Computed values

We ran PBEsol on the band of the umbrella of CH3 bonded to N (mixed with the antisymmetric deformation of CH3 bonded to Si; 2 modes per cell) at the reacting site after the step SiMe3(NMe2) → SiMe3* + NMe2* on bare InAs(110) surface (1.6 nm² cell) (remark: the product may have lower forms) and found that its intensity-weighted ⟨ν̃_harm⟩ is 1366 cm^-1.
When nitrogen on the oxygen site near the interface of a-Al2O3 on a-InGaZnO4 (2.5 Å into the amorphous InGaZnO4 from interface 1) is calculated with TASK (remark: one site in one model; a metastable level in HSE06; the glass itself may hold the carrier; the same calculation in HSE06 missed its lab check), the thermodynamic charge-state transition energy (0/-1) measured from the valence band top of amorphous InGaZnO4 is 0.75 eV.
We ran PBEsol on the band of the N-H stretch of hydrogen-bonded NH2 bonded to Al (one mode per cell) at the reacting site before the step N-H* + N-Hf(NH2)3* → (N)2Hf(NH2)2* + NH3 (earlier: HfCl4 binds at N-H and loses Cl as HCl, then NH3 replaces the grafted group's Cl with NH2, releasing HCl (three times)) on AlN(10-10), with one NH2 on each top Al and one H on each top N (0.9 nm² cell) (remark: another conformer than in r2SCAN+rVV10) and found that its average length of the bonds undergoing the stretching vibration is 1.031 Å.
We ran r2SCAN on a free-standing (0001) slab, 3.11 nm thick, of Pt2Al3 (P-3m1) (30 atomic layers, both faces Al-terminated and cut 0.97 Å above the next Pt layer) (remark: not checked against measurements) and found that its excess energy with respect to bulk at 0 K is 0.103 eV/atom and its surface excess energy based on nominal area at 0 K is 1.62 J m⁻².
We ran HSE06 on an Au-for-Sc substitution in cubic Sc2O3 (on the 24d site with 6 O neighbours at a mean 2.12 Å, with the pure elements as reservoirs) (remark: a hybrid suits this metal reservoir poorly; not checked against measurements) and found that its E_f(q = -2, E_F = E_VBM) is 16.75 eV.
When an In atom (bonded to 6 O; 3.92 Å from the defect) at an O vacancy holding one H (charge +1; as H on metal; the missing O was bonded to 2 In, 1 Ga and 1 Zn; nearest metals Ga at 1.9 Å, In at 2.3 Å, Zn at 2.5 Å, In at 2.7 Å and In at 3.9 Å) in amorphous 4:1:1 indium-gallium-zinc oxide is calculated with r2SCAN (remark: such values missed their lab check, which had only other elements; a learned potential made the glass), the nuclear quadrupole interaction constant C_Q(¹¹⁵In) is -84 MHz and the η_Q is 0.83.
We ran RPBE on B at a vacancy trap site in Ni (Fm-3m) (ferromagnetic, B next to 8 Ni, including the vacancy's formation, B taken from α-rhombohedral B) (remark: not checked against measurements) and found that its energy of solution ΔE_sol (ZPE not included) is 0.78 eV.
We ran r2SCAN with HSE06 band edges on a Br-for-P substitution in GaP (with the pure elements as reservoirs) (remark: not checked against measurements) and found that its defect formation energy E^f for a mid-gap Fermi level is 1.83 eV and its stable charge state q at midgap E_F is 2 e.